Computed values

With MS0, we obtain for a neutral native gallium interstitial in trigonal Sc3PdGa5 (P31m) (27-atom cell) a density of states within about 0.4 eV of the Fermi energy of 0.354 states/eV per atom.
With r2SCAN, we obtain for monoclinic Pd6Cu6InSn2 (C2/m) a density of states within about 0.4 eV of the Fermi energy of 0.374 states/eV per atom and a mixing enthalpy with respect to C2/m Pd2Cu2Sn and C2/m Pd2Cu2In of 1.008 meV/atom.
With PBEsol, we obtain for a neutral Ta-on-Co antisite in TaRhCoZn (F-43m) (32-atom cell) a density of states within about 0.4 eV of the Fermi energy of 0.692 states/eV per atom, a total magnetic moment per cell of 0.000 μ_B and a largest local magnetic moment (spin contribution) of 0.000 μ_B.
With PBEsol, we obtain for a substitutional copper impurity at the magnesium site in orthorhombic MgZr2N3 (Pnma) (1 in 8) a density of states within about 0.4 eV of the Fermi energy of 0.162 states/eV per atom.
With OFR2, we obtain for Ta4VB6 (P2/m) a density of states within about 0.4 eV of the Fermi energy of 0.303 states/eV per atom.
Calculations on a substitutional manganese impurity at the iron site in L12 Fe3Pt (1 in 24) with r2SCAN (remark: doubtful: the cells may differ in a second way, such as a distortion that only some of them made, so their differences needn't come from the stated change) yield a density of states within about 0.4 eV of the Fermi energy of 0.721 states/eV per atom, a degree of spin polarisation around EF of -68.04 % and a largest local magnetic moment (spin contribution) of 3.816 μ_B.
With r2SCAN, we obtain for a substitutional manganese impurity at the ruthenium site (site 3 of 3) in tetragonal Ru5NiAl6 (P4/mmm) (1 in 20) a density of states within about 0.4 eV of the Fermi energy of 0.560 states/eV per atom, a degree of spin polarisation around EF of -2.28 %, a total magnetic moment per cell of 3.517 μ_B and a largest local magnetic moment (spin contribution) of 3.377 μ_B.
Calculations on a substitutional platinum impurity at the cobalt site (site 3 of 4) in monoclinic Ta2Nb2RuCo7 (C2/m) (1 in 21) with PBEsol yield a density of states within about 0.4 eV of the Fermi energy of 1.429 states/eV per atom.